Computed values

Crystal	System	Method	Remark	Result
the aqueous equilibrium [Ce(C2H5NO2)(OH)(H2O)5]³⁺ ⇌ [CeO(C2H5NO2)(H2O)5]²⁺ + H⁺	ligand, in any protonation state: glycinate	r²SCAN-D4/SMD//B3LYP-D4 with no outer waters and a literature proton hydration energy	the same calculation in ωB97M-V/SMD missed its lab check; the method's mean absolute error on like measurements is 4.0 log units	acidity constant pK_a at 25 °C 1.9
the aqueous equilibrium [Au(C6H5N3)(H2O)]⁺ ⇌ [Au(C6H4N3)(H2O)] + H⁺	ligand, in any protonation state: benzotriazole	LC-ωPBE-D3(BJ)/SMD//B3LYP-D4 with no outer waters and a literature proton hydration energy	the same calculation in ωB97M-V/SMD missed its lab check; the method's mean absolute error on like measurements is 4.1 log units	acidity constant pK_a at 25 °C 5.8
the aqueous equilibrium [Pt(HSO4)(H2O)3]⁺ ⇌ [Pt(SO4)(H2O)3] + H⁺	ligand, in any protonation state: sulfate	ωB97M-V/SMD//B3LYP-D4 with no outer waters and a literature proton hydration energy	this method missed its lab check; the method's mean absolute error on like measurements is 4.1 log units	acidity constant pK_a at 25 °C -8.2; standard Gibbs energy of reaction (Δ_rG°) at 25 °C -46.6 kJ/mol
the aqueous equilibrium [Zn(C2H7O7P2)(H2O)4]⁺ ⇌ [Zn(C2H6O7P2)(H2O)4] + H⁺	ligand, in any protonation state: 1-hydroxyethane-1,1-diphosphonate	ωB97M-V/C-PCM//B3LYP-D4 with no outer waters and a literature proton hydration energy	the same calculation in ωB97M-V/SMD missed its lab check	acidity constant pK_a at 25 °C -5.2
dissociation of aqueous [Co(C5H7O2)(H2O)4]²⁺ into [Co(C5H7O2)(OH)(H2O)3]⁺ and H⁺	ligand, in any protonation state: acetylacetonate	r²SCAN-D4/SMD//B3LYP-D4 with 12 explicit outer waters	the same calculation in ωB97M-V/SMD missed its lab check; the method's mean absolute error on like measurements is 2.6 log units	acidity constant pK_a at 25 °C 4.8
acid dissociation [Ta(C6H4O2)2(OH)(H2O)2] ⇌ [Ta(C6H4O2)2(OH)2]⁻ + H2O + H⁺ in aqueous solution	ligand, in any protonation state: catecholate	r²SCAN-D4/SMD//B3LYP-D4 with 12 explicit outer waters	the same calculation in ωB97M-V/SMD missed its lab check; the method's mean absolute error on like measurements is 2.6 log units	acidity constant pK_a at 25 °C -0.3
aqueous equilibrium [Ca(C6H5O2)(H2O)5]⁺ + H2O ⇌ [Ca(C6H4O2)(H2O)6] + H⁺	ligand, in any protonation state: catecholate	ωB97M-V/SMD//B3LYP-D4 with no outer waters and a literature proton hydration energy	this method missed its lab check; the method's mean absolute error on like measurements is 4.1 log units	acidity constant pK_a at 25 °C 13.2; standard Gibbs energy of reaction (Δ_rG°) at 25 °C 75.3 kJ/mol
acid dissociation [Mg(C4H4O6)(H2O)5] ⇌ [Mg(C4H3O6)(H2O)4]⁻ + H2O + H⁺ in aqueous solution	ligand, in any protonation state: L-tartrate	ωB97M-V/C-PCM//B3LYP-D4 with no outer waters and a literature proton hydration energy	the same calculation in ωB97M-V/SMD missed its lab check	acidity constant pK_a at 25 °C 18.1
formation of [Sc(C3H2O4)(H2O)4]⁺(aq) from [Sc(C3H3O4)(H2O)5]²⁺(aq) with release of H⁺ and H2O into solution	ligand, in any protonation state: malonate	ωB97M-V/SMD//B3LYP-D4 with 12 explicit outer waters	this method missed its lab check; the method's mean absolute error on like measurements is 1.6 log units	acidity constant pK_a at 25 °C -2.5; standard Gibbs energy of reaction (Δ_rG°) at 25 °C -14.1 kJ/mol
reaction [Te(C4H3O6)(OH)4]⁻(aq) ⇌ [Te(C4H2O6)(OH)4]²⁻(aq) + H⁺(aq)	ligand, in any protonation state: L-tartrate	ωB97M-V/SMD//B3LYP-D4 with 12 explicit outer waters	this method missed its lab check; the method's mean absolute error on like measurements is 1.6 log units	acidity constant pK_a at 25 °C 0.4; standard Gibbs energy of reaction (Δ_rG°) at 25 °C 2.5 kJ/mol
the aqueous equilibrium [Au(C5H7O2)(H2O)] ⇌ [Au(C5H7O2)(OH)]⁻ + H⁺	ligand, in any protonation state: acetylacetonate	ωB97M-V/SMD//B3LYP-D4 with 12 explicit outer waters plus a DLPNO-CCSD(T) correction found without them	the same calculation in ωB97M-V/SMD missed its lab check; the method's mean absolute error on like measurements is 1.9 log units	acidity constant pK_a at 25 °C 8.7
reaction [B(C2O4)(OH)(H2O)](aq) ⇌ [B(C2O4)(OH)2]⁻(aq) + H⁺(aq)	ligand, in any protonation state: oxalate	r²SCAN-D4/SMD//B3LYP-D4 with 12 explicit outer waters	the same calculation in ωB97M-V/SMD missed its lab check; the method's mean absolute error on like measurements is 2.6 log units; a species often fell apart among outer waters	acidity constant pK_a at 25 °C 0.9
the aqueous equilibrium [Bi(C2H8N2)(H2O)5]³⁺ ⇌ [Bi(C2H8N2)(OH)(H2O)4]²⁺ + H⁺	ligand, in any protonation state: ethylenediamine	r²SCAN-D4/SMD//B3LYP-D4 with 12 explicit outer waters	the same calculation in ωB97M-V/SMD missed its lab check; the method's mean absolute error on like measurements is 2.6 log units	acidity constant pK_a at 25 °C -1.3
the aqueous equilibrium [Cr(C2O4)(H2O)4]⁺ ⇌ [Cr(C2O4)(OH)(H2O)3] + H⁺	ligand, in any protonation state: oxalate	r²SCAN-D4/SMD//B3LYP-D4 with no outer waters and a literature proton hydration energy	the same calculation in ωB97M-V/SMD missed its lab check; the method's mean absolute error on like measurements is 4.0 log units	acidity constant pK_a at 25 °C 0.2
proton dissociation step [Fe(C2H3N3)2(H2O)4]^3+ <=> [Fe(C2H3N3)2(OH)(H2O)3]^2+ + H^+ in water	ligand, in any protonation state: 1,2,4-triazole	ωB97M-V/C-PCM//B3LYP-D4 with no outer waters and a literature proton hydration energy	the same calculation in ωB97M-V/SMD missed its lab check	acidity constant pK_a at 25 °C -13.3
the aqueous equilibrium [Sn(NH3)(H2O)4]²⁺ ⇌ [Sn(NH3)(OH)(H2O)2]⁺ + H2O + H⁺	-	PBE0-D3(BJ)/SMD//B3LYP-D4 with no outer waters and a literature proton hydration energy	the same calculation in ωB97M-V/SMD missed its lab check; the method's mean absolute error on like measurements is 4.1 log units	acidity constant pK_a at 25 °C -0.2
dissociation of aqueous [Ni(C3H4N2)2(H2O)4]²⁺ into [Ni(C3H4N2)2(OH)(H2O)3]⁺ and H⁺	ligand, in any protonation state: pyrazole	ωB97M-V/C-PCM//B3LYP-D4 with no outer waters and a literature proton hydration energy	the same calculation in ωB97M-V/SMD missed its lab check	acidity constant pK_a at 25 °C 5.6
reaction [Ni(CH2N5)2(H2O)4](aq) ⇌ [Ni(CH2N5)2(OH)(H2O)3]⁻(aq) + H⁺(aq)	ligand, in any protonation state: 5-aminotetrazolate	ωB97M-V/C-PCM//B3LYP-D4 with no outer waters and a literature proton hydration energy	the same calculation in ωB97M-V/SMD missed its lab check; a species may have a lower form	acidity constant pK_a at 25 °C 12.0
acid dissociation [MoO2(C2H3O2)(C2H4O2)(OH)(H2O)] ⇌ [MoO3(C2H3O2)(C2H4O2)]⁻ + H2O + H⁺ in aqueous solution	ligand, in any protonation state: acetate	PBE0-D3(BJ)/SMD//B3LYP-D4 with 12 explicit outer waters	the same calculation in ωB97M-V/SMD missed its lab check; the method's mean absolute error on like measurements is 2.2 log units	acidity constant pK_a at 25 °C -0.4
acid dissociation [Mg(C2H7O7P2)(H2O)4]⁺ ⇌ [Mg(C2H6O7P2)(H2O)4] + H⁺ in water	ligand, in any protonation state: 1-hydroxyethane-1,1-diphosphonate	ωB97M-V/SMD//B3LYP-D4 with no outer waters and a literature proton hydration energy	this method missed its lab check; the method's mean absolute error on like measurements is 4.1 log units	acidity constant pK_a at 25 °C -1.9; standard Gibbs energy of reaction (Δ_rG°) at 25 °C -10.7 kJ/mol
reaction [Y(NH2OH)(H2O)7]³⁺ = [Y(NH2O)(H2O)6]²⁺ + H2O + H⁺ in water	ligand, in any protonation state: hydroxylamine	r²SCAN-D4/SMD//B3LYP-D4 with 12 explicit outer waters	the same calculation in ωB97M-V/SMD missed its lab check; the method's mean absolute error on like measurements is 2.6 log units	acidity constant pK_a at 25 °C 5.7
reaction [Au(C2HO4)(H2O)](aq) ⇌ [Au(C2O4)(H2O)]⁻(aq) + H⁺(aq)	ligand, in any protonation state: oxalate	PBE0-D3(BJ)/SMD//B3LYP-D4 with 12 explicit outer waters	the same calculation in ωB97M-V/SMD missed its lab check; the method's mean absolute error on like measurements is 2.2 log units	acidity constant pK_a at 25 °C -0.8
formation of [La(C2H6O7P2)(H2O)6]⁺(aq) from [La(C2H7O7P2)(H2O)7]²⁺(aq) with release of H⁺ and H2O into solution	ligand, in any protonation state: 1-hydroxyethane-1,1-diphosphonate	LC-ωPBE-D3(BJ)/SMD//B3LYP-D4 with no outer waters and a literature proton hydration energy	the same calculation in ωB97M-V/SMD missed its lab check; the method's mean absolute error on like measurements is 4.1 log units	acidity constant pK_a at 25 °C -0.5
formation of [Cr(C2H6O7P2)(H2O)4]⁺(aq) from [Cr(C2H7O7P2)(H2O)5]²⁺(aq) with release of H⁺ and H2O into solution	ligand, in any protonation state: 1-hydroxyethane-1,1-diphosphonate	PBE0-D3(BJ)/SMD//B3LYP-D4 with 12 explicit outer waters	the same calculation in ωB97M-V/SMD missed its lab check; the method's mean absolute error on like measurements is 2.2 log units	acidity constant pK_a at 25 °C -2.8
the aqueous equilibrium [CeF3(H2O)5]⁺ ⇌ [CeF3(OH)(H2O)3] + H2O + H⁺	-	PBE0-D3(BJ)/SMD//B3LYP-D4 with no outer waters and a literature proton hydration energy	the same calculation in ωB97M-V/SMD missed its lab check; the method's mean absolute error on like measurements is 4.1 log units	acidity constant pK_a at 25 °C 3.4
the aqueous equilibrium [Ag(C2O4)(H2O)2]⁻ ⇌ [Ag(C2O4)(OH)]²⁻ + H2O + H⁺	ligand, in any protonation state: oxalate	r²SCAN-D4/SMD//B3LYP-D4 with 12 explicit outer waters	the same calculation in ωB97M-V/SMD missed its lab check; the method's mean absolute error on like measurements is 2.6 log units	acidity constant pK_a at 25 °C 6.9
the aqueous equilibrium [Sr(C2O4)(H2O)6] ⇌ [Sr(C2O4)(OH)(H2O)5]⁻ + H⁺	ligand, in any protonation state: oxalate	ωB97M-V/SMD//B3LYP-D4 with no outer waters and a literature proton hydration energy	this method missed its lab check; the method's mean absolute error on like measurements is 4.1 log units	acidity constant pK_a at 25 °C 15.8; standard Gibbs energy of reaction (Δ_rG°) at 25 °C 90.4 kJ/mol
proton dissociation step [Au(C2H8N2)(H2O)2]^3+ <=> [Au(C2H8N2)(OH)(H2O)]^2+ + H^+ in water	ligand, in any protonation state: ethylenediamine	ωB97M-V/SMD//B3LYP-D4 with 12 explicit outer waters plus a DLPNO-CCSD(T) correction found without them	the same calculation in ωB97M-V/SMD missed its lab check; the method's mean absolute error on like measurements is 1.9 log units	acidity constant pK_a at 25 °C -2.2
the aqueous equilibrium [Hf(C2O4)(H2O)6]²⁺ ⇌ [Hf(C2O4)(OH)(H2O)4]⁺ + H2O + H⁺	ligand, in any protonation state: oxalate	DLPNO-CCSD(T)/CBS//B3LYP-D4 plus ωB97M-V/SMD solvation with no outer waters and a literature proton hydration energy	the same calculation in ωB97M-V/SMD missed its lab check; the method's mean absolute error on like measurements is 4.4 log units	acidity constant pK_a at 25 °C -4.5
aqueous deprotonation with ligand loss [Fe(C2H7O7P2)(H2O)5]⁺ → [Fe(C2H6O7P2)(H2O)4] + H2O + H⁺	ligand, in any protonation state: 1-hydroxyethane-1,1-diphosphonate	r²SCAN-D4/SMD//B3LYP-D4 with no outer waters and a literature proton hydration energy	the same calculation in ωB97M-V/SMD missed its lab check; the method's mean absolute error on like measurements is 4.0 log units	acidity constant pK_a at 25 °C -2.6
aqueous equilibrium [Sc(C3H2O4)(H2O)4]⁺ + H2O ⇌ [Sc(C3H2O4)(OH)(H2O)4] + H⁺	ligand, in any protonation state: malonate	ωB97M-V/SMD//B3LYP-D4 with 12 explicit outer waters plus a DLPNO-CCSD(T) correction found without them	the same calculation in ωB97M-V/SMD missed its lab check; the method's mean absolute error on like measurements is 1.9 log units	acidity constant pK_a at 25 °C 8.3
dissociation equilibrium [Hg(C2H7NO)(H2O)3]²⁺ ⇄ H⁺ + [Hg(C2H7NO)(OH)]⁺ + 2 H2O in aqueous medium	ligand, in any protonation state: ethanolamine	ωB97M-V/SMD//B3LYP-D4 with 12 explicit outer waters plus a DLPNO-CCSD(T) correction found without them	the same calculation in ωB97M-V/SMD missed its lab check; the method's mean absolute error on like measurements is 1.9 log units	acidity constant pK_a at 25 °C -0.7